First-principles data

We ran PBEsol on HSE06 geometries on O on N's site next to Sc on Al's site in wurtzite AlN [P63mc] (charge 0, spin 1/2, about C1 symmetry, nucleus: Al with 4 N at 1.87 to 1.91 Å, 3.0 Å from the atom with the most spin) and found that its quadrupole coupling eQVzz/h of ²⁷Al is -2.16 MHz and its net spin on the atom (in its Voronoi cell) is 0.056 electrons.